Calculated properties

DFT (r2SCAN) run on Hf3PtN (Cmcm) finished: volume = 16.4 Å³ per atom
DFT-PBEsol run on Ti2Rh5Al (Pbam) finished: volume = 13.7 Å³ per atom
r2SCAN+rVV10 run on Hf3SnO8 (P-1) finished: volume = 11.6 Å³ per atom
r2SCAN+U+rVV10 run on AgVI3 (R-3) finished: volume = 32.0 Å³ per atom
DFT (r2SCAN) run on BaZnS2 (Pnma) finished: volume = 24.9 Å³ per atom
hybrid DFT (HSE06) run on InGaS3 (P61) finished: volume = 24.3 Å³ per atom
r2SCAN+rVV10 run on InSbBr6 (C2) finished: volume = 32.3 Å³ per atom
hybrid DFT (HSE06) run on SnVO4 (I41md) finished: volume = 10.8 Å³ per atom